Relaxed structures from a DFT study of Ti substituting for Ru at the coincidence interface of RuAl(110) with Si-terminated 3C-SiC(111)

They can include metastable forms and reference structures, such as a clean host or a free molecule. Learned potentials proposed many of the starting structures, and made any amorphous part.

A periodic cell (Al78C80Ru77Si80Ti), relaxed in r2SCAN with the first 66 atoms held:
316
Lattice="-8.9482 8.4365 0 -5.9655 -12.6547 0 -0.5415 -0.1772 22.9711" pbc="T T T"
Si -8.289 -10.577 20.204
Si -5.266 -9.76 20.234
Si -10.53 -8.459 20.198
Si -4.512 -6.818 20.2
Si -12.781 -6.377 20.186
Si -9.772 -5.571 20.23
Si -6.78 -4.674 20.187
Si -14.988 -4.277 20.176
Si -3.815 -3.89 20.176
Si -11.979 -3.455 20.225
Si -9.026 -2.583 20.207
Si -6.049 -1.75 20.206
Si -3.044 -0.958 20.249
Si -11.249 -0.465 20.199
Si -8.294 0.38 20.213
Si -5.274 1.254 20.211
Si -10.504 2.497 20.154
Si -7.533 3.328 20.23
Si -9.776 5.386 20.202
Si -7.515 -7.658 20.253
C -7.003 -9.369 20.807
C -9.242 -7.257 20.842
C -3.278 -5.556 20.793
C -11.516 -5.171 20.834
C -8.513 -4.281 20.769
C -5.529 -3.414 20.829
C -2.553 -2.675 20.818
C -10.742 -2.168 20.755
C -12.961 -0.067 20.777
C -10.011 0.809 20.804
C -7.011 1.589 20.839
C -9.258 3.713 20.79
C -6.299 4.602 20.774
C -8.579 6.693 20.828
C -6.235 -6.356 20.936
C -13.73 -3.068 20.883
C -7.768 -1.312 20.882
C -4.812 -0.457 20.858
C -1.851 0.372 20.894
C -4.04 2.533 20.858
Ru -6.372 -0.106 22.499
Ru -6.388 -4.475 22.636
Ru -15.377 -4.432 22.608
Ru -3.488 -0.151 22.619
Ru -9.481 -8.559 22.699
Ru -6.478 -8.618 22.744
Ru -3.326 -4.41 22.695
Ru -9.369 -4.341 22.678
Ru -9.439 -0.077 22.74
Al -11.008 1.851 22.734
Al -10.937 -6.439 22.801
Ru -12.351 -4.352 22.76
Al -4.968 -2.362 22.795
Al -2.024 -2.256 22.817
Al -10.909 -2.214 22.808
Al -7.884 -2.237 22.832
Al -7.847 1.945 22.787
Ru -6.439 4.141 22.818
Al -7.944 6.161 22.79
Al -7.885 -10.7 22.891
Al -7.975 -6.51 22.857
Al -4.991 -6.472 22.894
Al -13.923 -2.303 22.874
Ru -12.575 -0.149 22.872
Al -4.851 2.02 22.853
Ru -9.382 3.953 22.886
Al -7.369 -4.182 1.831
Al -4.392 -4.2 1.838
Ru -5.881 -2.088 1.839
Ru -8.902 2.182 1.817
Ru -8.881 6.317 1.831
Ru -5.902 -10.544 1.907
Al -10.321 -8.414 1.907
Al -7.415 -8.406 1.865
Ru -11.857 -6.306 1.899
Ru -8.898 -6.269 1.889
Ru -5.917 -6.298 1.933
Al -13.358 -4.205 1.896
Al -10.401 -4.171 1.911
Ru -11.874 -2.062 1.888
Ru -8.869 -2.086 1.86
Ru -2.933 -2.062 1.865
Al -10.346 0.019 1.884
Al -7.368 0.027 1.859
Al -4.429 0.019 1.85
Al -1.381 0 1.864
Ru -11.87 2.107 1.903
Ru -5.878 2.127 1.856
Ru -2.894 2.097 1.908
Al -4.48 -8.417 1.981
Al -7.344 4.243 1.989
Al -10.457 4.255 1.956
Ru -8.908 0.039 3.936
Ru -2.874 0.01 3.943
Al -7.361 -10.534 4.032
Ru -8.869 -8.425 3.99
Ru -5.921 -8.42 4.02
Al -10.37 -6.307 4.011
Al -7.399 -6.3 4.015
Al -4.413 -6.306 4.044
Ru -14.842 -4.214 3.989
Ru -11.881 -4.202 3.991
Ru -8.869 -4.185 3.97
Ru -5.895 -4.179 3.972
Ru -2.955 -4.192 4.004
Al -13.363 -2.085 4.031
Al -10.388 -2.085 3.992
Al -7.379 -2.072 4.002
Al -4.407 -2.075 4.021
Al -1.416 -2.105 4.001
Ru -11.868 0.032 4.012
Ru -5.899 0.016 3.968
Al -10.384 2.146 4.009
Al -7.402 2.127 3.991
Al -4.41 2.114 4.018
Ru -8.894 4.234 3.994
Ru -5.878 4.223 4.005
Al -7.404 6.331 3.995
Al -10.386 -4.198 6.048
Al -7.496 0.027 5.975
Al -4.297 0.019 5.961
Al -10.369 -8.434 6.082
Al -7.372 -8.425 6.109
Al -4.419 -8.402 6.115
Ru -11.886 -6.315 6.098
Ru -8.867 -6.307 6.104
Al -13.37 -4.198 6.1
Al -7.386 -4.173 6.068
Al -4.419 -4.186 6.122
Ru -11.877 -2.071 6.138
Ru -8.915 -2.083 6.084
Ru -2.892 -2.103 6.146
Al -10.384 0.038 6.099
Al -1.412 0.001 6.107
Ru -2.887 2.109 6.105
Ru -8.908 2.15 6.122
Al -10.383 4.24 6.105
Al -7.396 4.214 6.072
Ru -8.874 6.333 6.144
Ru -5.888 -10.533 6.168
Ru -5.913 -6.295 6.151
Ru -5.91 2.019 6.197
Ru -11.872 2.149 6.156
Ru -5.886 -1.974 6.257
Ru -8.926 -4.257 8.139
Al -7.54 -2.21 8.145
Al -4.332 2.227 8.122
Al -7.393 -10.543 8.248
Ru -8.857 -8.399 8.171
Al -10.381 -6.342 8.15
Ru -14.857 -4.234 8.241
Ru -11.853 -4.205 8.17
Ru -5.935 -4.227 8.227
Al -10.409 -2.061 8.215
Ru -8.82 0.035 8.195
Ti -5.855 -0.046 8.188
Ru -3.007 -0.03 8.235
Ru -11.879 0.088 8.246
Al -7.487 2.212 8.229
Ru -5.933 4.234 8.165
Ru -8.883 4.29 8.239
Ru -5.893 -8.386 8.257
Al -7.401 -6.319 8.293
Al -4.433 -6.3 8.296
Ru -2.88 -4.246 8.284
Al -4.251 -2.242 8.261
Al -13.325 -2.075 8.285
Al -1.422 -2.088 8.326
Al -10.341 2.125 8.309
Al -7.391 6.368 8.286
Al -10.421 -8.487 10.118
Ru -5.944 -1.977 10.145
Al -7.423 -8.497 10.205
Al -7.527 -4.186 10.195
Al -4.513 -4.213 10.177
Al -13.247 -4.132 10.19
Al -10.338 -4.119 10.203
Al -10.397 0.08 10.223
Al -1.471 0.051 10.242
Ru -5.795 1.926 10.201
Al -10.255 4.211 10.237
Al -7.358 4.262 10.21
Al -4.424 -8.444 10.287
Ru -8.892 -2.081 10.278
Al -7.461 0.006 10.305
Ru -2.967 2.11 10.341
Ru -5.878 -10.551 10.37
Ru -11.805 -6.335 10.355
Ru -9.063 -6.318 10.379
Al -4.288 -0.106 10.426
Ru -11.804 -2.061 10.457
Ru -8.776 2.108 10.543
Ru -11.96 2.202 10.647
Ru -6.079 -6.266 10.825
Ru -2.902 -2.307 10.847
Ru -8.831 6.528 10.774
Si -6.064 -1.659 12.543
Si -10.402 2.412 12.537
Si -8.297 -10.542 12.601
Si -5.364 -9.77 12.588
Si -4.505 -6.827 12.608
Si -12.737 -6.378 12.555
Si -9.747 -5.504 12.586
Si -15.006 -4.186 12.622
Si -11.998 -3.294 12.621
Si -9.036 -2.538 12.615
Si -11.317 -0.582 12.637
Si -5.36 1.337 12.597
Si -7.635 3.262 12.624
Si -10.553 -8.457 12.675
Si -7.589 -7.578 12.66
Si -6.79 -4.639 12.683
Si -3.849 -3.787 12.654
Si -3.101 -0.776 12.725
Si -8.341 0.487 12.691
Si -9.808 5.438 12.673
C -3.278 -5.509 13.141
C -6.28 -6.355 13.209
C -11.511 -5.059 13.201
C -2.588 -2.522 13.221
C -6.348 4.578 13.246
C -8.525 6.725 13.172
C -7.072 -9.276 13.289
C -9.306 -7.193 13.308
C -8.522 -4.236 13.29
C -5.559 -3.365 13.269
C -13.749 -2.986 13.314
C -7.782 -1.25 13.262
C -4.841 -0.383 13.269
C -13.04 -0.074 13.275
C -1.814 0.425 13.304
C -10.083 0.747 13.317
C -4.073 2.523 13.32
C -9.328 3.767 13.314
C -10.727 -2.169 13.405
C -7.059 1.664 13.379
Si -3.298 -5.539 15.11
Si -11.519 -5.089 15.126
Si -8.539 6.709 15.135
Si -7.06 -9.296 15.174
Si -9.29 -7.203 15.19
Si -6.286 -6.369 15.158
Si -8.534 -4.245 15.171
Si -5.561 -3.388 15.157
Si -13.76 -2.985 15.18
Si -2.596 -2.549 15.169
Si -10.758 -2.154 15.229
Si -7.789 -1.277 15.163
Si -4.828 -0.414 15.165
Si -13.023 -0.057 15.161
Si -1.824 0.41 15.184
Si -10.046 0.779 15.183
Si -7.048 1.664 15.217
Si -4.065 2.512 15.195
Si -9.304 3.757 15.177
Si -6.318 4.593 15.15
C -5.037 -5.101 15.731
C -6.546 -10.992 15.803
C -8.78 -8.886 15.827
C -5.798 -8.052 15.796
C -11.036 -6.784 15.771
C -8.019 -5.946 15.783
C -13.264 -4.692 15.765
C -10.267 -3.858 15.821
C -7.283 -2.98 15.791
C -4.315 -2.123 15.777
C -12.509 -1.736 15.815
C -1.328 -1.307 15.765
C -9.512 -0.888 15.828
C -6.544 -0.029 15.828
C -3.558 0.812 15.813
C -11.781 1.22 15.772
C -8.801 2.065 15.801
C -5.8 2.925 15.821
C -11.044 4.186 15.757
C -8.05 5.021 15.773
Si -6.544 -10.996 17.688
Si -8.778 -8.886 17.711
Si -5.79 -8.063 17.699
Si -11.03 -6.791 17.674
Si -8.023 -5.956 17.69
Si -5.042 -5.113 17.651
Si -13.259 -4.689 17.667
Si -10.269 -3.853 17.706
Si -7.284 -2.989 17.681
Si -4.311 -2.146 17.682
Si -12.502 -1.736 17.697
Si -1.328 -1.32 17.682
Si -9.517 -0.885 17.695
Si -6.542 -0.03 17.707
Si -3.559 0.808 17.702
Si -11.768 1.212 17.667
Si -8.782 2.059 17.684
Si -5.795 2.926 17.695
Si -11.034 4.171 17.663
Si -8.042 5.008 17.677
C -8.276 -10.592 18.323
C -5.284 -9.765 18.323
C -10.515 -8.469 18.303
C -7.51 -7.631 18.34
C -4.549 -6.794 18.3
C -12.774 -6.377 18.293
C -9.767 -5.55 18.32
C -6.769 -4.693 18.288
C -15.004 -4.263 18.292
C -3.815 -3.844 18.276
C -12.015 -3.441 18.313
C -9.006 -2.581 18.314
C -6.036 -1.728 18.319
C -3.063 -0.896 18.333
C -11.252 -0.47 18.292
C -8.274 0.372 18.323
C -5.284 1.234 18.326
C -10.523 2.477 18.272
C -7.532 3.313 18.312
C -9.778 5.424 18.29

A periodic cell (Al78C80Ru77Si80Ti), relaxed in r2SCAN with the first 66 atoms held:
316
Lattice="-8.9482 8.4365 0 -5.9655 -12.6547 0 -0.5415 -0.1772 22.9711" pbc="T T T"
Si -8.289 -10.577 20.204
Si -5.266 -9.76 20.234
Si -10.53 -8.459 20.198
Si -4.512 -6.818 20.2
Si -12.781 -6.377 20.186
Si -9.772 -5.571 20.23
Si -6.78 -4.674 20.187
Si -14.988 -4.277 20.176
Si -3.815 -3.89 20.176
Si -11.979 -3.455 20.225
Si -9.026 -2.583 20.207
Si -6.049 -1.75 20.206
Si -3.044 -0.958 20.249
Si -11.249 -0.465 20.199
Si -8.294 0.38 20.213
Si -5.274 1.254 20.211
Si -10.504 2.497 20.154
Si -7.533 3.328 20.23
Si -9.776 5.386 20.202
Si -7.515 -7.658 20.253
C -7.003 -9.369 20.807
C -9.242 -7.257 20.842
C -3.278 -5.556 20.793
C -11.516 -5.171 20.834
C -8.513 -4.281 20.769
C -5.529 -3.414 20.829
C -2.553 -2.675 20.818
C -10.742 -2.168 20.755
C -12.961 -0.067 20.777
C -10.011 0.809 20.804
C -7.011 1.589 20.839
C -9.258 3.713 20.79
C -6.299 4.602 20.774
C -8.579 6.693 20.828
C -6.235 -6.356 20.936
C -13.73 -3.068 20.883
C -7.768 -1.312 20.882
C -4.812 -0.457 20.858
C -1.851 0.372 20.894
C -4.04 2.533 20.858
Ru -6.372 -0.106 22.499
Ru -6.388 -4.475 22.636
Ru -15.377 -4.432 22.608
Ru -3.488 -0.151 22.619
Ru -9.481 -8.559 22.699
Ru -6.478 -8.618 22.744
Ru -3.326 -4.41 22.695
Ru -9.369 -4.341 22.678
Ru -9.439 -0.077 22.74
Al -11.008 1.851 22.734
Al -10.937 -6.439 22.801
Ru -12.351 -4.352 22.76
Al -4.968 -2.362 22.795
Al -2.024 -2.256 22.817
Al -10.909 -2.214 22.808
Al -7.884 -2.237 22.832
Al -7.847 1.945 22.787
Ru -6.439 4.141 22.818
Al -7.944 6.161 22.79
Al -7.885 -10.7 22.891
Al -7.975 -6.51 22.857
Al -4.991 -6.472 22.894
Al -13.923 -2.303 22.874
Ru -12.575 -0.149 22.872
Al -4.851 2.02 22.853
Ru -9.382 3.953 22.886
Al -7.361 -4.178 1.833
Al -4.387 -4.196 1.837
Ru -5.878 -2.077 1.835
Al -7.389 0.036 1.831
Al -4.408 0.026 1.845
Ru -8.901 2.193 1.82
Ru -8.879 6.329 1.834
Ru -5.899 -10.54 1.909
Al -10.317 -8.408 1.904
Al -7.408 -8.406 1.863
Ru -11.853 -6.299 1.896
Ru -8.893 -6.264 1.889
Ru -5.914 -6.297 1.929
Al -13.338 -4.197 1.875
Al -10.397 -4.165 1.908
Ru -11.864 -2.05 1.887
Ru -8.867 -2.081 1.86
Ru -2.929 -2.062 1.865
Al -10.327 0.028 1.905
Al -1.399 0.007 1.881
Ru -11.862 2.115 1.907
Ru -5.878 2.133 1.853
Ru -2.891 2.109 1.905
Al -4.474 -8.411 1.987
Al -10.451 4.267 1.956
Al -7.347 4.256 1.993
Ru -14.796 -4.202 3.945
Ru -5.936 0.035 3.902
Al -7.371 -10.536 4.043
Ru -8.856 -8.415 3.991
Ru -5.923 -8.416 4.024
Al -10.366 -6.295 4.01
Al -7.385 -6.286 4.016
Al -4.403 -6.302 4.039
Ru -11.867 -4.189 3.995
Ru -8.87 -4.175 3.964
Ru -5.872 -4.178 3.964
Ru -2.937 -4.176 4.013
Al -13.336 -2.064 4.027
Al -10.371 -2.065 3.999
Al -7.377 -2.08 3.988
Al -4.393 -2.062 4.004
Al -1.419 -2.076 4.014
Ru -11.849 0.046 4.011
Ru -8.867 0.048 3.975
Ru -2.897 0.023 3.982
Al -4.395 2.13 4.009
Al -10.36 2.151 4.02
Al -7.415 2.16 3.986
Ru -5.865 4.242 3.995
Ru -8.904 4.254 4.003
Al -7.392 6.335 4.003
Al -4.521 0.027 5.895
Al -1.283 0.024 5.961
Ru -5.858 -10.511 6.149
Al -10.359 -8.406 6.08
Al -7.37 -8.417 6.116
Al -4.387 -8.388 6.111
Ru -11.866 -6.281 6.104
Ru -8.858 -6.291 6.099
Ru -5.891 -6.291 6.145
Al -13.36 -4.188 6.108
Al -10.358 -4.175 6.058
Al -7.383 -4.176 6.05
Al -4.384 -4.171 6.126
Ru -11.849 -2.062 6.149
Ru -8.882 -2.056 6.096
Ru -5.876 -2.091 6.104
Al -7.37 0.037 6.082
Al -10.365 0.051 6.102
Ru -5.914 2.145 6.09
Al -10.388 4.278 6.133
Al -7.392 4.251 6.062
Ru -11.849 2.171 6.151
Ru -8.888 2.16 6.155
Ru -8.874 6.342 6.155
Ru -2.893 -1.949 6.283
Ru -2.904 1.995 6.252
Ru -8.88 -4.175 8.139
Al -7.378 -2.067 8.123
Ti -2.958 0.124 8.073
Al -7.237 -10.385 8.217
Ru -8.865 -8.411 8.169
Al -10.338 -6.285 8.157
Ru -5.933 -4.251 8.198
Ru -11.841 -4.176 8.175
Al -10.365 -2.036 8.246
Ru -5.667 0.014 8.176
Ru -8.851 0.062 8.198
Al -7.349 2.139 8.25
Al -4.561 2.315 8.158
Ru -8.845 4.253 8.245
Ru -5.946 4.334 8.171
Ru -5.852 -8.32 8.256
Al -7.424 -6.311 8.273
Al -4.377 -6.269 8.291
Ru -14.964 -4.22 8.251
Ru -2.889 -4.182 8.301
Al -4.426 -2.215 8.287
Al -13.31 -2.054 8.288
Ru -11.854 0.096 8.251
Al -10.347 2.153 8.323
Al -7.412 6.418 8.29
Al -1.368 -2.156 8.402
Al -10.381 -8.441 10.125
Al -7.414 -8.473 10.188
Al -7.506 -4.213 10.185
Al -4.529 -4.217 10.182
Al -13.263 -4.112 10.177
Al -10.295 -4.074 10.198
Al -10.372 0.072 10.24
Al -7.256 0.06 10.163
Ru -2.899 2.006 10.159
Al -10.231 4.183 10.249
Al -7.346 4.279 10.224
Al -4.4 -8.43 10.296
Ru -5.982 -2.101 10.264
Ru -8.796 -2.044 10.306
Ru -5.875 -10.528 10.373
Ru -11.801 -6.289 10.355
Ru -9.038 -6.305 10.377
Al -4.467 -0.105 10.433
Al -1.448 -0.002 10.35
Ru -5.776 2.127 10.381
Ru -11.8 -2.055 10.457
Ru -8.769 2.069 10.538
Ru -11.954 2.219 10.649
Ru -6.058 -6.282 10.816
Ru -8.809 6.518 10.784
Ru -2.88 -2.362 10.906
Si -8.347 -10.576 12.537
Si -10.408 2.39 12.538
Si -5.376 -9.777 12.588
Si -7.62 -7.586 12.642
Si -4.519 -6.837 12.614
Si -12.745 -6.396 12.561
Si -9.757 -5.527 12.58
Si -15.007 -4.207 12.644
Si -12.005 -3.307 12.615
Si -9.052 -2.548 12.63
Si -6.082 -1.674 12.585
Si -11.329 -0.595 12.638
Si -5.381 1.323 12.645
Si -7.613 3.232 12.619
Si -10.592 -8.503 12.678
Si -6.794 -4.64 12.679
Si -3.861 -3.804 12.671
Si -3.122 -0.812 12.735
Si -8.347 0.468 12.654
Si -9.821 5.415 12.677
C -3.289 -5.528 13.148
C -7.105 -9.301 13.248
C -6.302 -6.368 13.2
C -11.521 -5.072 13.195
C -2.594 -2.547 13.244
C -8.535 6.705 13.182
C -9.335 -7.22 13.305
C -8.533 -4.251 13.285
C -5.564 -3.384 13.301
C -13.758 -2.996 13.311
C -7.803 -1.26 13.272
C -4.85 -0.4 13.292
C -13.053 -0.086 13.276
C -1.834 0.407 13.282
C -10.089 0.728 13.313
C -4.076 2.498 13.334
C -9.324 3.743 13.302
C -6.364 4.568 13.265
C -10.741 -2.182 13.407
C -7.081 1.634 13.4
Si -3.305 -5.551 15.113
Si -11.526 -5.101 15.124
Si -8.547 6.695 15.141
Si -7.079 -9.311 15.15
Si -9.304 -7.217 15.187
Si -6.297 -6.38 15.151
Si -8.541 -4.255 15.17
Si -5.568 -3.403 15.175
Si -13.767 -2.995 15.179
Si -2.602 -2.562 15.175
Si -10.768 -2.165 15.232
Si -7.804 -1.287 15.17
Si -4.834 -0.428 15.183
Si -13.033 -0.067 15.161
Si -1.836 0.399 15.174
Si -10.053 0.766 15.181
Si -7.064 1.647 15.23
Si -4.069 2.499 15.2
Si -9.309 3.741 15.173
Si -6.328 4.585 15.158
C -5.045 -5.118 15.739
C -6.557 -11.001 15.791
C -8.787 -8.896 15.828
C -5.813 -8.067 15.783
C -11.045 -6.792 15.776
C -8.03 -5.957 15.779
C -13.271 -4.702 15.764
C -10.275 -3.869 15.819
C -7.293 -2.991 15.797
C -4.32 -2.135 15.79
C -12.519 -1.746 15.815
C -1.335 -1.315 15.765
C -9.524 -0.899 15.834
C -6.553 -0.044 15.837
C -3.563 0.8 15.82
C -11.788 1.207 15.773
C -8.813 2.053 15.808
C -5.808 2.913 15.821
C -11.048 4.172 15.758
C -8.06 5.008 15.779
Si -6.55 -11.001 17.682
Si -8.782 -8.891 17.71
Si -5.798 -8.072 17.693
Si -11.035 -6.796 17.675
Si -8.029 -5.962 17.687
Si -5.047 -5.123 17.653
Si -13.263 -4.695 17.667
Si -10.273 -3.86 17.705
Si -7.29 -2.996 17.684
Si -4.315 -2.153 17.688
Si -12.508 -1.742 17.697
Si -1.332 -1.324 17.682
Si -9.524 -0.891 17.699
Si -6.547 -0.039 17.712
Si -3.562 0.801 17.706
Si -11.774 1.204 17.668
Si -8.79 2.052 17.687
Si -5.8 2.919 17.695
Si -11.037 4.164 17.664
Si -8.049 5 17.68
C -8.279 -10.597 18.323
C -5.29 -9.771 18.32
C -10.519 -8.475 18.303
C -7.514 -7.636 18.339
C -4.554 -6.803 18.299
C -12.779 -6.382 18.294
C -9.771 -5.555 18.321
C -6.773 -4.699 18.288
C -15.008 -4.267 18.29
C -3.818 -3.852 18.277
C -12.019 -3.446 18.313
C -9.011 -2.587 18.316
C -6.04 -1.735 18.323
C -3.066 -0.901 18.337
C -11.258 -0.476 18.294
C -8.279 0.366 18.325
C -5.288 1.228 18.327
C -10.529 2.47 18.275
C -7.536 3.306 18.314
C -9.783 5.419 18.291
